First-principles data

Task: estimate the optB86b-vdW result for the (010) surface of Ti2CrN3 [Immm] (8.3 Å film).
Answer: density of states within about 0.2 eV of the Fermi energy 0.393 states/eV per atom, near-E_F spin polarization -22.45 % and maximum atom-resolved spin moment 2.585 μ_B

Task: estimate the r2SCAN+rVV10 result for the point defect I_S (next to 3 Ta) in TaWS₄ [P6̄m2, #187] (1 in 16).
Answer: density of states within about 0.4 eV of the Fermi energy 0.230 states/eV per atom

Task: estimate the DFT (LDA) result for a sheet of Ti₂N₂ClBr [Pmm2, #25] (1 layer).
Answer: formation energy -1.86 eV per atom

Task: estimate the HSE06@PBE result for a (010) film of InI (about 12 Å thick).
Answer: ionization energy 4.79 eV

Task: estimate the PET-MAD-S 1.6 (machine-learned potential) result for the LaTiSi₂ (100) surface [Pmn2₁, #31] (3.7 Å film).
Answer: surface energy per unit area 1.21 J/m^2

Task: estimate the revPBE result for the (001) surface of NbIrSi [Pnma] (10.9 Å film).
Answer: calculated band gap E_g 0.00 eV

Q: What does DFT-PBE give for the magnesium tin nitride (112̄0) surface [R3m, #160] (8.4 Å film)?
A: The electron affinity (EA) is 4.48 eV.

Q: What does PET-MAD-S 1.6 (machine-learned potential) give for MgPdPt₂N₃F₃ [Pm, #6]?
A: The bulk elastic modulus is 90 GPa.